Simulation summary

When P63/mmc Er(0001) on P-3m1 SrMg2N2(0001) is calculated with r2SCAN+rVV10 with HSE06 band edges (remark: this method failed a lab check: a barrier's change between two metals on one substrate; 4f levels left out), the n-type Schottky barrier height is 0.20 eV and the p-type Schottky barrier height is 2.74 eV.
We ran r2SCAN+rVV10 with HSE06 band edges on cubic MgAg (100)/rhombohedral ScAlCO (01-12) (remark: this method failed a lab check: a barrier's change between two metals on one substrate) and found that its n-type Schottky barrier height is 0.23 eV and its p-type Schottky barrier height is 0.94 eV.
When P42/mnm RuO2(100) on I4/mmm La2O2Te(103) is calculated with r2SCAN+rVV10 with HSE06 band edges (remark: this method failed a lab check: a barrier's change between two metals on one substrate), the n-type Schottky barrier height is 2.54 eV and the p-type Schottky barrier height is 0.08 eV.
When monolayer SnS2 on Pd(111) is calculated with r2SCAN+rVV10 with HSE06 band edges (remark: this method failed a lab check: a barrier's change between two contacts, against spectra), the n-type Schottky barrier height is 0.395 eV and the p-type Schottky barrier height is 2.069 eV.